DFT results

With PBEsol+DMFT, we obtain for a manganese-for-zinc substitution (Mn(Zn)) in LN-type zinc metatitanate (Mn doping level: 12.5%) a largest long-lived d-shell local moment in the paramagnetic state of 4.775 μB and a largest instantaneous d-shell magnetic moment of 4.798 μB.
Calculations on CrCo3S4 in P-43m with PBEsol+DMFT yield a largest long-lived d-shell local moment in the paramagnetic state of 0.442 μB, a largest instantaneous d-shell magnetic moment of 1.931 μB and a QP mass enhancement of 1.593.
Calculations on a (0 0 1)-oriented cubic NbSi surface in P213 (5.0 Å slab) with PBEsol+DMFT yield a largest long-lived d-shell local moment in the paramagnetic state of 0.158 μB, a largest instantaneous d-shell magnetic moment of 1.745 μB and a QP mass enhancement of 1.099.
With PBEsol+DMFT, we obtain for trigonal NbFe3Ga2 in P-3m1 a largest long-lived d-shell local moment in the paramagnetic state of 0.670 μB, a largest instantaneous d-shell magnetic moment of 1.819 μB and a QP mass enhancement of 1.659.
Calculations on a (100) film of TiMn2Ga3 (approximately 8 Å in thickness, {110}-oriented with respect to the parent tetragonal axes) with PBEsol+DMFT yield a largest long-lived d-shell local moment in the paramagnetic state of 3.150 μB and a largest instantaneous d-shell magnetic moment of 3.390 μB.
With PBEsol+DMFT, we obtain for FePd5Cu6 in Immm a largest long-lived d-shell local moment in the paramagnetic state of 2.776 μB and a largest instantaneous d-shell magnetic moment of 2.878 μB.
Calculations on Cu2Pd5 in C2/m with PBEsol+DMFT yield a largest long-lived d-shell local moment in the paramagnetic state of 0.092 μB, a largest instantaneous d-shell magnetic moment of 0.672 μB and a QP mass enhancement of 1.135.
With PBEsol+DMFT, we obtain for a neutral titanium vacancy (V(Ti)) (8-fold site) in rhombohedral MgTi3Co4 in R-3m (simulation box of 32 atoms) a largest long-lived d-shell local moment in the paramagnetic state of 0.315 μB and a largest instantaneous d-shell magnetic moment of 1.627 μB.